Calculated properties

Formula & System & Method & Remark & ΔEr for forming the adsorbed products from the non-interacting reactants [eV] \\
\hline
bare C54-phase TiSi2(001) & reaction EtOH → OEt* + H* (by O-H scission; EtOH = ethanol), A = 1.57 nm² per cell & RPBE//r2SCAN+rVV10 & not checked against measurements; other bonds change too; the slab has a lower form & -1.20 \\